GaP (F-43m) with Si on 3.12% of the Ga sites (7.7×10²⁰ cm⁻³), periodic array of neutral dopants, at the undoped r2SCAN lattice, no spin-orbit coupling | HSE06 on r2SCAN geometries (remark: not checked against measurements) | number of free electrons per dopant 1 | computed band gap of the undoped host 2.262 eV
vacancy-compensated Sr-doped Pca2₁ HfO$_2$, Sr on 6.25% of cation sites and vacancies on 3.12% of O sites, (001) film, +2% biaxial strain, one Hf$_{30}$Sr$_2$O$_{62}$ SQS, lowest-barrier unconstrained switching path found, 32 f.u. | HSE06 on r2SCAN+rVV10 geometries (remark: not checked against measurements; the path passes a structure below both polar states) | switching barrier 29.5 meV per formula unit
Ge (space group Fd-3m, cubic), Ge interstitial at the Lomer dislocation, Burgers vector 1/2⟨110⟩, line along ⟨110⟩, glide plane (001), core structure: 5/7 ring, one defect per 16.1 Å of line | r²SCAN (remark: this method missed its lab check in Si; the crystal between the cell's cores is strongly sheared) | binding energy to the dislocation (positive if they attract, charge 0) 2.23 eV
V_O near the orthorhombic HfO$_2$(100)/amorphous SiO$_2$ interface, 5.0 Å into the amorphous SiO2 from interface 1, total charge 0, reaction: Si-Si + H2 → Si-H + H-Si | r2SCAN+rVV10 (remark: one path at one site in one model; may include a change elsewhere in the stack; not checked against measurements) | forward barrier 2.00 eV | reverse barrier 2.84 eV | reaction energy (final less initial state) -0.84 eV
(001)-oriented polar orthorhombic ZrO$_2$ (space group Pca2_1) between short-circuited (110)-oriented molybdenum electrodes, 8 cation planes thick, bcc Mo strained to fit the film, abrupt single-domain model, polarization counted from cubic fluorite, with 1/2 F added for each outermost cation at its top interface, at the bottom electrode | RPBE on r2SCAN+rVV10 geometries (remark: the same calculation in r2SCAN+rVV10 missed its lab check; includes any change in the interface's bonding) | change in the electron barrier on polarization switching (pointing away from the electrode minus toward it) -0.01 eV
clean monoclinic HfO$_2$(001) surface, O atom (bonded to Ru, and to 2 Hf of the surface; one of 2 alike) of intact adsorbed RuO4, adsorbed at a surface density of 0.95 × 10¹⁴ per cm² | PBEsol ΔSCF on r2SCAN+rVV10 geometries (remark: its lab check passed, but had no case like this; the surface is metastable, as it has a lower form; a bond of the surface opens) | core-level O 1s binding energy (from the vacuum level of the adsorbate-free surface, calibrated to one measured line) 536.63 eV | core-level O 1s binding-energy shift (relative to the substrate's own line) 0.45 eV
N$_2$H$_4$ on Rh(111) precovered with C5HF6O2 (hfac) at 1.3 per nm², 1.57 nm² cell, hfac: hexafluoroacetylacetonate | optB88-vdW//rev-vdW-DF2 (remark: the same calculation in rev-vdW-DF2 missed its lab check on clean surfaces; the clean surface's cell may differ in width) | change in adsorption energy from the clean surface (positive if weaker) -0.64 eV
F(ads) on the Si-terminated (021) face of ZrSi$_2$, axes c < a < b, the most weakly bound atom of an adsorbed layer of 4.9 F atoms/nm² (3 per cell), with the others left on the surface, most stable site | rev-vdW-DF2 | vibrational frequency of F in the fixed host (lowest of three modes) 92 cm⁻¹ | vibrational frequency of F in the fixed host (middle of three modes) 108 cm⁻¹ | vibrational frequency of F in the fixed host (highest of three modes) 582 cm⁻¹
a 2-atom Mg cluster on Ru(0001), with a full layer of H in fcc hollows, lowest form found, unreacted with the surface | RPBE (remark: the same calculation in r2SCAN+rVV10 missed its lab check) | binding energy per atom against isolated adatoms (positive if bound) 0.16 eV | energy to detach one atom as an isolated adatom 0.32 eV | energy per atom relative to the bulk metal 0.28 eV | binding energy per atom against free atoms (positive if bound) 1.05 eV
the reaction CH3CH2OH* → CH3CH2O* + H* on Ir(111) precovered with 2.9 CH2CHCH2 per nm², 1.03 nm² cell | rev-vdW-DF2 | O-H distance in the transition state (breaking bond) 1.43 Å | magnitude of the transition state's imaginary frequency (rigid slab) 930 cm-1 | net Bader charge on the adsorbate in the transition state -0.23 e | zero-point correction to the forward barrier -0.18 eV
HfO$_2$:(La,Mo) in the polar Pca2₁ phase, on 12.5% and 6.25% of cation sites respectively, fully relaxed, one Hf$_{26}$La$_4$Mo$_2$O$_{64}$ special quasirandom structure (SQS), single-domain, x_1 along the long axis and x_3 along P, with P referenced to fluorite | HSE (remark: not checked against measurements) | piezoelectric constant e33 -2.36 C/m² | piezoelectric constant e31 -4.10 C/m² | piezoelectric constant e32 -1.97 C/m² | piezoelectric constant e15 -0.56 C/m² | piezoelectric constant e24 0.21 C/m²
reaction of BCl$_3$ with HBr to form BBrCl$_2$ and HCl in the gas phase | PBE0-D3(BJ)//ωB97X-D3(BJ) | reaction enthalpy at 298 K 10.8 kJ/mol